* SrSbO$_{2}$Br (P2$_{1}$/m, No. 11): optB88-vdW average electron effective mass 0.94 m_0
* NaCdInS$_{3}$ (sodium cadmium indium sulfide) (Cm, No. 8): GGA-PBEsol average electron effective mass 0.21 m_0
* Ca$_{2}$ZnCdP$_{2}$ (calcium zinc cadmium phosphide) (P2/m, No. 10), superlattice, 2/2 stacking: GGA-PBEsol average electron effective mass 0.36 m_0
* HfO$_{2}$ (hafnium oxide) (Pmn2$_{1}$, No. 31): HLE17 (remark: doubtful) average electron effective mass 1.37 m_0
* Ba$_{2}$AlGaSn$_{2}$H$_{2}$ (P3m1, No. 156), superlattice, 2/2 stacking: TASK average electron effective mass 0.08 m_0
* ZrSnSe$_{2}$S$_{2}$ (P$\bar{4}$, No. 81), superlattice, 2/2 stacking: GGA-PBEsol average electron effective mass 0.67 m_0
* RbKNb$_{2}$O$_{6}$ (rubidium potassium niobium oxide) (Amm2, No. 38), superlattice, 1/1 stacking: HSE average electron effective mass 0.58 m_0
* SnSe2 (I-42d): TASK average electron effective mass 0.52 m_0 [expt.: SnSe2 (P-3m1): electron mass 0.4 m_e (single crystal, effective mass, n-type, uncertainty 0.2)]